First-principles data

amorphous InGaZnO4 (cooled at 3 K/ps), O atom (neighbours Ga at 1.87 Å (which has 5 O), Zn at 2.05 Å (4 O), In at 2.14 Å (6 O), Zn at 2.17 Å (5 O); 3.65 Å from the defect) at interstitial H (charge -1; as H on metal; nearest metals In at 1.9 Å, Zn at 1.9 Å, Zn at 2.5 Å, In at 3.2 Å and In at 3.3 Å)
functional: LAK on r²SCAN geometries
remark: such values missed their lab check; a learned potential made the glass; usually not the lowest form at this charge; includes a lasting rearrangement of the glass; the sign means little, as η is near 1
NQCC C_Q for ¹⁷O: 3.35 MHz
asymmetry η_Q of the quadrupole coupling tensor: 0.90